[r²SCAN] ordered Ge0.125Si0.875 in Pm, neutral Ge monovacancy, 32-atom simulation cell: average outward breathing displacement of the defect's nearest neighbours = -0.154 angstrom, max. displacement of host atoms = 0.300 angstrom